DFT results

formula	case	method	remark	result
substrate-free HfO2 film with a thickness of 8 cation layers, cut parallel to the (011) plane of the polar Pca21 crystal	polar axis c, with 1 HCl taken up on each face per 37 Å² cell	r2SCAN+rVV10	not checked against measurements; it may have no barrier to the lower form; only metastable	effective CN in cation plane 1, counted from the surface toward which the polarization points 5.8; effective CN in cation plane 2, counted from the surface toward which the polarization points 6.9; effective CN in cation plane 3, counted from the surface toward which the polarization points 6.4; effective CN in cation plane 4, counted from the surface toward which the polarization points 6.5; effective CN in cation plane 5, counted from the surface toward which the polarization points 6.4; effective CN in cation plane 6, counted from the surface toward which the polarization points 6.6
unsupported (111) nanosheet comprising 5 cationic layers of m-ZrO2 (P21/c)	with 2 × (O replaced by NH) on each face per 49 Å² cell	r2SCAN+rVV10	not checked against measurements	mean effective coordination number CN_eff for cation plane 1 from the top surface and its counterpart from the bottom surface 5.6; mean effective coordination number CN_eff for cation plane 2 from the top surface and its counterpart from the bottom surface 6.7; mean effective coordination number CN_eff for cation plane 3 from the top surface and its counterpart from the bottom surface 6.7